Computed values

Cd3TeSe2 (Fdd2) by r2SCAN+rVV10 => E_form -0.65 eV atom⁻¹
Fe2CoPt9 (P4/mmm) by r²SCAN => E_form -0.24 eV atom⁻¹
Ag2AmKTe4 (No. 107) by r2SCAN+rVV10 => E_form -0.78 eV atom⁻¹
CsNaPtF6 (P312) by r²SCAN => E_form -2.33 eV atom⁻¹